Simulation summary

HSE06 + SOC gives free holes in rubidium peroxide (Rb2O2) (Immm) a Seebeck coefficient at 900 K and a carrier concentration of 1e+18 cm⁻³ of 786 uV/K, a Seebeck coefficient at 900 K and a carrier concentration of 1e+19 cm⁻³ of 587 uV/K, a Seebeck coefficient at 900 K and a carrier concentration of 1e+20 cm⁻³ of 390 uV/K and a Seebeck coefficient at 900 K and a carrier concentration of 1e+21 cm⁻³ of 203 uV/K.

r2SCAN + SOC predicts that SrWON2 (P1) (remark: The undoped crystal's own electrons and holes change the coefficient by 10 μV/K or more up to 10¹⁹ per cm³ at 900 K, and the second set's often at heavier doping and lower temperature too. Those values hang on the gap, and on giving electrons and holes the same relaxation time. r2SCAN usually makes a gap too narrow. HSE06 gives these bands a gap of 1.41 eV) has an intrinsic σ/τ along the most conductive axis at 600 K of 0.0048 ×10¹⁸ per Ω m s, an intrinsic σ/τ along the most conductive axis at 900 K of 0.13 ×10¹⁸ per Ω m s, an undoped σ/τ along the second-best conducting axis at 600 K of 0.0033 ×10¹⁸ per Ω m s, an undoped σ/τ along the second-best conducting axis at 900 K of 0.083 ×10¹⁸ per Ω m s, a smallest principal value of intrinsic σ/τ at 600 K of 0.0017 ×10¹⁸ per Ω m s and a smallest principal value of intrinsic σ/τ at 900 K of 0.042 ×10¹⁸ per Ω m s.

r²SCAN gives Zn3InGaO6 (R3m) a C11 of 244 GPa, a C12 of 141 GPa, a C13 of 119 GPa, a C33 of 265 GPa, a C44 of 49.3 GPa and a C14 of -4.8 GPa.

r²SCAN gives tetragonal pentamolybdenum trisilicide a one-dimensional rms displacement of Mo atoms at 298 K of 0.056 Å and a one-dimensional rms displacement of Si atoms at 298 K of 0.064 Å.

r2SCAN+rVV10 and r2SCAN gives ZnWO4 (C2/c) a Fröhlich α (electrons) of 4.54, a binding energy of the electron polaron of 290 meV, a hole polaron coupling constant (Froehlich alpha) of 2.97, an E_b (hole polaron) of 185 meV, a h⁺ polaron eff. mass of 2.8 m₀ and a mean longitudinal optical phonon energy of 60 meV.

r²SCAN predicts that Ca4AsNSe (I4mm) has an average phonon frequency of the Ca atoms of 178 cm^-1, an average phonon frequency of the As atoms of 125 cm^-1, an average phonon frequency of the N atoms of 419 cm^-1 and an average phonon frequency of the Se atoms of 104 cm^-1.

r2SCAN and HSE06 gives orthorhombic manganese germanium nitride a highest polar LO phonon frequency of 801 cm^-1.

r²SCAN predicts that LaCu2O4 (C2/c) has a % change in a per 1% change in cell volume of 0.43, an axial strain ε_b (%) at a volume strain of 1% of 0.14 and a percentage lattice strain Δc/c at 1% volume dilatation of 0.40.

r²SCAN predicts that LaAlWO6 (P312) (remark: signs depend on the cell's orientation) has a lattice contribution to the linear electro-optic coefficient r22 of 5.14 pm/V and a lattice contribution to the linear electro-optic coefficient r41 of -0.22 pm/V.

HSE06 + SOC gives free carriers (electrons) in ZnSn2F6 (P21/c) a maximum PF/τ at room temperature of 10 ×10¹⁰ W/(m K² s), a maximum PF/τ at 600 K of 25 ×10¹⁰ W/(m K² s) and a maximum PF/τ at 900 K of 36 ×10¹⁰ W/(m K² s).

r²SCAN gives Ca2BN2Cl (Pnma) a Fröhlich α (electrons) of 1.86, a binding energy of the electron polaron of 100 meV, an electron effective mass including polaronic renormalisation of 0.65 m₀ and a mean longitudinal optical phonon energy of 52 meV.

r2SCAN + SOC predicts that holes in Pb(OH)Cl (C2/m) has a Seebeck coefficient at room temperature and a carrier concentration of 1e+18 cm⁻³ of 608 uV/K, a Seebeck coefficient at room temperature and a carrier concentration of 1e+19 cm⁻³ of 410 uV/K, a Seebeck coefficient at room temperature and a carrier concentration of 1e+20 cm⁻³ of 215 uV/K and a Seebeck coefficient at room temperature and a carrier concentration of 1e+21 cm⁻³ of 58 uV/K.